Calculated properties

Crystal & Symmetry & Case & Theory & Remark & ²⁹Si a_iso [MHz] & ²⁹Si anisotropic HFCC A_aniso (A∥ = A_iso + 2A_aniso) [MHz] \\
\hline
zinc-blende SiGe & - & vacancy on the silicon sublattice (V_Si), an ordered alloy, charge -3, spin 1/2, about C2v symmetry, nucleus: Si with 4 Ge at 2.40 Å, 6.23 Å from the atom with the most spin, mean of 4 alike & r²SCAN on HSE06 geometries & the isotropic part lacks core polarization & -7.67 & -0.97 \\
diamond cubic Si & Fd-3m & interstitial Mn, charge 0, spin 3/2, about C3v symmetry, nucleus: Si with 4 Si at 2.34 to 2.42 Å and 1 Mn at 2.43 Å, 2.43 Å from the atom with the most spin, mean of 3 alike & r²SCAN on HSE06 geometries & the isotropic part lacks core polarization & 13.9 & 2.11 \\
low quartz (SiO₂) & - & fluorine–magnesium complex (Fᵢ–Mg_Si), charge -2, spin 1/2, about C1 symmetry, nucleus: Si with 4 O at 1.64 to 1.69 Å and 1 F at 1.77 Å, 1.67 Å from the atom with the most spin & r²SCAN on HSE06 geometries & the isotropic part lacks core polarization & 35.8 & -0.77 \\
4H-SiC & - & chromium dopant on a silicon site (Cr_Si), 4H polytype, charge +1, spin 1/2, on the hexagonal site of Si, about C1 symmetry, nucleus: Si with 4 C at 1.88 to 1.90 Å, 3.1 Å from the atom with the most spin, mean of 2 alike & r²SCAN on HSE06 geometries & the isotropic part lacks core polarization & -33.3 & -2.40 \\
sinoite (Si₂N₂O) & - & zinc dopant on a silicon site (Zn_Si), charge +1, spin 3/2, about C1 symmetry, nucleus: Si with 1 O at 1.61 Å and 3 N at 1.70 to 1.75 Å, 3.36 Å from the atom with the most spin, mean of 3 alike & DFT-HSE06 & not fully relaxed; the isotropic part lacks core polarization & 9.30 & 0.13 \\
β-Si₃N₄ & - & hafnium dopant on a silicon site (Hf_Si), charge -1, spin 1/2, about Cs symmetry, nucleus: Si with 4 N at 1.72 to 1.74 Å, 4.6 Å from the atom with the most spin & DD-PBE0 on HSE06 geometries & the isotropic part lacks core polarization & -65.4 & -3.76 \\